Simulation summary

crystal, symmetry, method, bulk modulus B [GPa]
Li₂RhIn, F4̄3m, DFT-r2SCAN, 78
Mg₆GeO₈, Fm3̄m, DFT-r2SCAN, 151